DFT (r2SCAN) run on In2Al5PAs6 (space group Cm), +3.6% shear strain between [100] and [010] finished: orientationally averaged effective hole mass (harmonic average) = 0.262 m₀, total energy per atom referenced to zero strain = 3.139 meV per atom, shearing stress (τ) = 1.165 GPa
DFT (PBEsol) run on Sc2O3 (space group R3m), +2.4% uniaxial strain along [11-20] (remark: doubtful) finished: conduction-band effective mass = 0.88 m₀